Calculated properties

## Sr3PtSn3 (space group No. 12)
r²SCAN results
bulk modulus B: 46 GPa